Within HISS, the vacancy–Ti complex (V_C–Ti_Si) in 4H-carborundum (P6₃mc) (C_h–Si_k site pair, total magnetization 0 μ_B (q = +2) and 1 μ_B (q = +1)) (remark: such barriers missed their lab check, and real ones can be far lower) is found to have a Marcus barrier for conduction-band electron capture by the +2 charge state of 2.40 eV, a classical hole capture barrier at charge +1 from the configuration coordinate diagram of 0.25 eV and a Marcus activation energy for hole capture by the defect in charge state +1 of 0.25 eV.

Within HSE06, a Fe-for-Si substitution in α-quartz silicon(IV) oxide (charge 0, spin 2, about C2 symmetry, nucleus: Fe with 4 O at 1.74 to 1.76 Å, part of the defect and with the most spin) (remark: transition-metal guests' couplings missed their lab check; the orbital term is left out, and may be large) is found to have an isotropic component of the ⁵⁷Fe A tensor of -15.6 MHz and a ⁵⁷Fe dipolar hyperfine parameter A_dip (A∥ = A_iso + 2A_dip) of 3.10 MHz.

Within B2GP-PLYP-D3(BJ)//ωB97X-D3(BJ), the gas-phase dissociation Ru(acac)(CO)2 → Ru(CO)2 + acac (acac: acetylacetonato) (remark: not checked against measurements) is found to have a dissociation energy at 0 K of 4.33 eV.

Within harmonic transition-state theory on rev-vdW-DF2, the reaction Ru(C2H5)Cp(CO)2* + O* → Ru(CH3CH)Cp(CO)2* + OH* on Ru(0001) precovered with 5.0 O per nm² (1.59 nm² cell) (remark: this method missed its lab check on clean surfaces' barriers; may be too fast, as any rise to the separated fragments isn't counted) is found to have a log10 of the forward rate constant in s⁻¹ at 200 °C, per site at unit coverages of 2.9, a log10 of the forward rate constant in s⁻¹ at 300 °C, per site at unit coverages of 4.6 and a log10 of the forward rate constant in s⁻¹ at 400 °C, per site at unit coverages of 5.9.